RbNd2CuS4 (space group Cmcm) by DFT (r2SCAN) → bulk modulus 53 GPa
Sr2Ga2Si (space group C2/m) by DFT (r2SCAN) → ρλ along the worst axis 110 ×10⁻¹⁶ Ω m²
LaY2Cu3 (space group P4/mmm) by DFT (r2SCAN) → 5d-projected local density of states at the Fermi level per eV per lanthanum atom 1.24, 4f-projected local density of states at the Fermi level per eV per lanthanum atom 0.12, 4d-projected local density of states at the Fermi level per eV per yttrium atom 0.73, 3d-projected local density of states at the Fermi level per eV per copper atom 0.11
C9H13EuN4O9 (space group P-1) by r²SCAN+rVV10 → stiffness matrix element C11 39.3 GPa, stiffness matrix element C12 27.0 GPa, stiffness matrix element C13 25.3 GPa, stiffness matrix element C22 79.1 GPa, stiffness matrix element C23 21.1 GPa, stiffness matrix element C33 70.1 GPa
ScHfZnGa (space group F-43m) by DFT (r2SCAN) → real part of the dielectric constant at a wavelength of 633 nm -2.0, Im(ε) at 633 nm 24
La2Pd4Sb3As (space group P-4m2), 121Sb Mössbauer parameters by DFT (r2SCAN) → average isomer shift relative to InSb 1.20 mm/s
YNiP (space group P6_3/mmc) by DFT (r2SCAN) → average Bader charge of Y 1.78 e, average Bader charge of Ni -0.51 e, average Bader charge of P -1.27 e
Li2Be2O3 (space group C2/c) by DFT (r2SCAN) → distance between the nearest beryllium and oxygen atoms 1.60 angstrom, distance between the nearest lithium and oxygen atoms 1.91 angstrom